With BEEF-vdW, we obtain for tetragonal CdAs₂ (P4₁2₁2) a computed max. energy gap near EF of 0.622 eV and a computed HOMO-LUMO gap of 0.622 eV. Experiment gives CdAs2 (I4122) a band gap of 1.0 eV (approximate value, crystalline).

Calculations on a Sc substitutional on Zn (ScZn) in stannite ZnCu₂SiTe₄ (I4̄2m) (substitution level 1/5) with DFT-PBEsol (remark: doubtful) yield an energy of substitution of -0.72 eV.

With DFT (r2SCAN), we obtain for a neutral Nb-on-Ru antisite (site 1 of 3) in Nb2Ru3Ni3Al4 (P1) (36-atom cell) a mean radial displacement of the defect's first coordination shell (positive outward) of 0.033 Å and a maximum displacement of a host atom from its unrelaxed position of 0.100 Å.

Calculations on a rhombohedral In₂Te₃(0001) slab (R3̄c) (t_film = 13.3 Å) with DFT (LDA) (remark: doubtful) yield an E_vac − EF of 5.65 eV.

With DFT (r2SCAN), we obtain for the (010) surface of Cs2BeO2 (C2/m) (8.8 Å film) a surface energy σ of 0.21 J/m^2.

Calculations on Ta substituting for Zn in orthorhombic ZnSiN2 (Pna21) (1 in 8) with SCAN+rVV10 (remark: doubtful: it includes the strain energy of another functional's geometry) yield an energy of substitution of 4.14 eV.

With hybrid DFT (HSE06), we obtain for Bi substituting for Hf in HfSe (I41md) (1 in 18) (remark: doubtful: a missing or small moment may come from starting with too little spin, or none) a total spin magnetic moment of the cell of 0.000 μ_B and a largest on-site spin moment of 0.000 μ_B.

Calculations on a Sc substitutional on Zr (ScZr) (6-fold site) in monoclinic FeZr₁₀Sb₅ (C2) (substitution level 1/20) with DFT-PBEsol (remark: doubtful) yield a total spin magnetic moment of the cell of 3.107 μ_B.

Calculations on the (010) surface of Sr6N2OF3 (C2/m) (5.6 Å film) with MS1 (remark: doubtful: the average over energy may be far from the value at the Fermi level itself, and can even change the other way) yield a DOS within ~0.2 eV of EF of 0.276 states/eV per atom.

With PET-MAD-S 1.6 (machine-learned potential), we obtain for a neutral missing Ti atom (VTi) (next to 2 Sn and 10 Ti) in tetragonal SnTi₈ (I4/mmm) (supercell of 27 atoms, under titanium-rich conditions) a formation energy of 1.69 eV.

With r2SCAN+SOC, we obtain for HfZr2 (P6/mmm) a V/N of 22.6 Å3/atom.

With sX-LDA, we obtain for a trigonal RbGeSbBr₆(112̄0) slab (P312) (t_film = 10.8 Å) an electron affinity χ of 4.27 eV.

With DFT-PBEsol, we obtain for a Sb substitutional on Si (SbSi) in hexagonal YSi₂ (substitution level 1/24) a DOS within ~0.4 eV of EF of 0.513 states/eV per atom.

With DFT-PBEsol, we obtain for a neutral missing Ti atom (VTi) in tetragonal Pd₃Ti (I4/mmm) (32-atom host supercell) a DOS within ~0.4 eV of EF of 0.764 states/eV per atom.

Calculations on an isolated sheet of ordered InSe₀.₇₅S₀.₂₅ with GAM (remark: doubtful) yield an electron affinity χ of 4.33 eV.

Calculations on an orthorhombic InBaP(100) slab (Pnma) (t_film = 7.6 Å) with DFT (r2SCAN) yield a mean nearest-neighbour (NN) spacing of 2.675 Å, a separation of the film's two opposite outermost atomic planes of 5.983 Å and a minimum distance between any two atoms of 2.440 Å.